Simulation summary

MgPt6Al [P4/mmm]; r2SCAN; cell volume per atom 15 Å³/atom
PdAg₂Br₆ [P3̄1m]; PBEsol; cell volume per atom 25 Å³/atom
ZrNi₂Si₂ [I4/mmm]; PBEsol; elastic modulus C33 293.8 GPa; elastic modulus C44 103.7 GPa; polycrystalline Poisson's ratio ν (Hill average) 0.295; polycrystalline P-wave velocity 6.799 km/s; speed of sound (shear waves, polycrystal) 3.668 km/s; θD^el 513.0 K
Na₂CdSiS₃Te [Cm]; r2SCAN; ΔEf -0.9 eV per atom
SrPd₂SiAs [I4mm]; HSE06; elastic modulus C33 162.7 GPa; elastic modulus C44 55.25 GPa; polycrystalline Poisson's ratio ν (Hill average) 0.295; polycrystalline P-wave velocity 4.803 km/s; speed of sound (shear waves, polycrystal) 2.590 km/s; θD^el 323.0 K
wurtzite magnesium oxide; PBEsol; highest Γ-point phonon frequency of the simulation cell 562.8 cm-1
SnGe₅Se₅Te [P3m1]; PBEsol; lowest optical-branch frequency at the BZ center (negative for an imaginary mode) 36.55 cm-1
lutetium(III) telluride [P2₁/m]; HSE06; cell parameter a 7.511 angstrom; unit cell dimension b 4.297 angstrom; c-axis lattice parameter 10.80 angstrom; mass per unit volume 7.147 g/cm³; average nearest-neighbor distance ⟨dNN⟩ 2.976 angstrom; conventional-cell β 102.4 deg; vs expt.: Lu2Te3 (orthorhombic, Fddd): density = 7.8 g/cm³ (298 K)
MoNb₂N₃ [Cm]; r2SCAN; ΔEf -1.0 eV per atom
Sc₂VZnN [P4/mmm]; LDA; theoretical electronic band gap 0.0 eV
CsMg₄PAs₂ [P4/mmm], -2% biaxial strain in the (100) plane; PBEsol; cell volume per atom 25 Å³/atom
Sc2RuCu2 [I4/mmm]; HSE06; cell volume per atom 16 Å³/atom